Computed values

1. single Ir-for-W substitution 1.2 Å under the terminating Si plane of tetragonal WSi$_{2}$(112): rev-vdW-DF2 signed vertical distance of Ir above the clean slab's top atoms -1.41 Å, Ir offset from the lattice site 0.20 Å, d$_{min}$(Ir–Si) 2.46 Å, QTAIM charge of Ir -1.38 e, maximum displacement of the host atoms 0.24 Å